DFT results

When the reaction O-SiH2(NEt2)* + NH2 → O-SiH(NEt2)* + NH3 (hydrogen abstraction by a radical; following O-H* + SiH2(NEt2)2 → O-SiH2(NEt2)* + HNEt2; the grafted Si is bonded to one O of the surface) on OH-terminated α-cristobalite SiO₂(101) with 4.9 OH nm⁻² as single silanols (lateral cell size 1.63 nm²) is calculated with r2SCAN+rVV10 (remark: charges from the smooth valence density), the Bader charge of the reacting Si atom at the transition state is 2.81 e, the Bader charge of the reacting H atom at the transition state is -0.43 e and the Bader charge of the reacting N atom at the transition state is -1.01 e.